Simulation summary

| formula | space group | system | functional | remark | result |
|---|---|---|---|---|---|
| amorphous In-Ga-Zn oxide (In:Ga:Zn = 1:3:2) | - | O atom (neighbours Ga at 1.87 Å (which has 4 O), Zn at 1.95 Å (4 O), In at 2.15 Å (6 O), In at 2.24 Å (6 O)), defect-free, quenched sample 2, 1 eV broadening, energy scale calibrated to ZnO's measured peak | r2SCAN with half a core hole | not checked against measurements; a learned potential made the glass | peak cross-section of the O K-edge absorption (1st of 3 peaks) 1.02 Mb; peak cross-section of the O K-edge absorption (2nd of 3 peaks) 0.99 Mb; peak cross-section of the O K-edge absorption (3rd of 3 peaks) 1.03 Mb |
| bare W(110) | - | reaction Mo(CO)6 → Mo(CO)5* + CO* at a full inhibitor layer of methanesulfonic acid (bound by MeSO3H → CH3SO3* + ½ H2; 6.1 per nm²), 1.48 nm² cell, gas at 10 Pa | transition-state theory on rev-vdW-DF2//r2SCAN+rVV10 | not checked against measurements; from a constrained structure, not a true saddle; the final products' energy is unknown; with estimated vibrations | log10 of the net rate per site in s⁻¹, ignoring competing reactions (150 °C) -93.6; log10 of the net rate per site in s⁻¹, ignoring competing reactions (250 °C) -76.2; log10 of the net rate per site in s⁻¹, ignoring competing reactions (350 °C) -64.4 |
| InGaZnO4 | P2/m | iridium at the gallium position, Ga and Zn ordered in rows, charge +3, spin 1/2, about Cs symmetry, nucleus: O with 1 Ir at 1.79 Å, 1 Ga at 2.10 Å and 1 Zn at 2.22 Å, 1.79 Å from the atom with the most spin, mean of 2 alike | PBEsol on HSE06 geometries | - | isotropic ¹⁷O hyperfine coupling a -6.63 MHz; axial ¹⁷O hyperfine coupling b (A∥ = a + 2b) -24.0 MHz; quadrupole coupling eQVzz/h of ¹⁷O 7.27 MHz; net spin on the atom (in its Voronoi cell) 0.144 electrons |
| gaseous Ga(iPr)3 | - | name: triisopropylgallium | ωB97M-V//ωB97X-D3(BJ) | - | C 2p share of the orbital emptied by vertical ionization 65 %; H 1s share of the orbital emptied by vertical ionization 16 %; Ga 4p share of the orbital emptied by vertical ionization 13 %; root-mean-square radius of the orbital emptied by vertical ionization 2.2 Å |
| amorphous ternary oxide containing indium and gallium in a mole ratio of 1 to 5 | - | O atom (bonded to 1 In and 2 Ga; 3.52 Å from the defect) at interstitial H (charge +1; as a hydroxyl; nearest metals In at 2.4 Å, Ga at 2.5 Å, In at 2.6 Å, Ga at 3.0 Å and Ga at 3.4 Å) | HSE06 on r2SCAN geometries | such values missed their lab check; a learned potential made the glass | quadrupole coupling C_Q of ¹⁷O 6.02 MHz |
| gaseous Ga2(NHtBu)2Cl4 in the saturated vapor over solid Ga2(NHtBu)2Cl4 | - | molecular crystal, space group P21/c, 2 formula units per primitive cell | r2SCAN+rVV10//rev-vdW-DF2 | the same calculation in rev-vdW-DF2 missed its lab check on differences between like compounds; melting and decomposition are ignored; a very soft mode may overstate the entropy and pressure | mole fraction (at the temperature where the vapor pressure is 1 Torr) 1 |
| anatase TiO2 with 2 B for Ti and 1 O vacancy in 16 formula units | - | lowest arrangement found, stress-free, space group P-1, the ideal anatase cell's axes a ≤ b | DFT (PBEsol) | the same calculation in PBEsol on the r2SCAN+rVV10 structure missed its lab check | optical permittivity along a 5.99; optical permittivity along b 5.67; optical permittivity along c 5.53 |
| Ru in place of one Si atom 5.1 Å below the Si-terminated PtSi(011) surface | - | axes b < a < c, Ru relaxes off the site | rev-vdW-DF2 | - | height of Ru above the clean surface's top atoms -3.12 Å; displacement of Ru from the lattice site 1.94 Å; distance from Ru to the nearest Si 2.30 Å; distance from Ru to the nearest Pt 2.54 Å; Bader charge of Ru -0.57 e; largest displacement of a host atom 0.38 Å |
| atomic N adsorbed on 4H-SiC(0001), with one H on each top Si atom | - | coverage 1.02 per nm² | r2SCAN+rVV10 | at best metastable, as a reacted form is lower in r2SCAN+rVV10; a bond of the surface opens | shortest bond from adsorbate N to surface Si 1.75 Å; shortest bond from adsorbate N to surface C 1.44 Å |
| loss of one H atom from adsorbed CoH(PF3)2 to the surface, forming Co(PF3)2* and H*, on Si-terminated CoSi2(111) | - | - | harmonic transition-state theory on optB88-vdW//rev-vdW-DF2 | the same calculation in rev-vdW-DF2 missed its lab check on barriers | log10 of the forward rate constant in s⁻¹ (200 °C) 12.1; log10 of the forward rate constant in s⁻¹ (300 °C) 12.3; log10 of the forward rate constant in s⁻¹ (400 °C) 12.4; log10 of the backward rate constant in s⁻¹ (300 °C, per site at unit coverages) 9.8 |
| gaseous BH2(CF3)⁺ | - | doublet, cation of: (trifluoromethyl)borane | ωB97X-D3(BJ) | - | zero-point energy 0.899 eV; lowest harmonic wavenumber 88 cm-1; highest harmonic wavenumber 2883 cm-1 |
| SiH2Cl2 + SiHCl3 → SiHCl2SiCl3 + H2 (silylation, gas phase) | - | - | CCSD(T)//ωB97X-D3(BJ) | not checked against measurements | reaction enthalpy at 298 K 19.4 kJ/mol |
| gas-phase reaction ZnBr2 → ZnBr + Br | - | - | a collision-limit estimate on CCSD(T)//PBE0-D3(BJ) with Lindemann falloff | not checked against measurements | log10 of an upper bound on the rate constant in s⁻¹ (300 °C, in 100 Pa of N2) -23.3 |
| the gas-phase reaction SnH3(tBu) → SnH3 + tBu | - | - | a collision-limit estimate on PBE0-D3(BJ) | not checked against measurements | log10 of an upper bound on the high-pressure rate constant in s⁻¹ (200 °C) -5.9; log10 of an upper bound on the high-pressure rate constant in s⁻¹ (300 °C) -1.6; log10 of an upper bound on the high-pressure rate constant in s⁻¹ (400 °C) 1.5 |
| V_O–F complex near the a-SiO2/a-InGaZnO4 interface | - | a-InGaZnO4 side of interface 2, d = 2.2 Å | DFT (r2SCAN) | one site in one model; the defect moves or rebonds away from this site; an unsure charge correction; a lower structure may be missing; not checked against measurements | binding energy (positive if bound) relative to interstitial F 5.1 Å into the amorphous InGaZnO4 (Fermi level at the VBM of amorphous InGaZnO4) 0.59 eV; binding energy (positive if bound) relative to interstitial F 5.1 Å into the amorphous InGaZnO4 (Fermi level at mid-gap of amorphous InGaZnO4) 1.63 eV; binding energy (positive if bound) relative to interstitial F 5.1 Å into the amorphous InGaZnO4 (Fermi level at the CBM of amorphous InGaZnO4) 1.63 eV |
| amorphous InGaZnO_x (In/Ga/Zn molar ratio 1/1/2) | - | Zn atom (bonded to 5 O at 1.93 to 2.27 Å), defect-free, melt-quenched sample 3 | r2SCAN with semicore states | such values missed their lab check; a learned potential made the glass | quadrupole coupling C_Q of ⁶⁷Zn 15.3 MHz |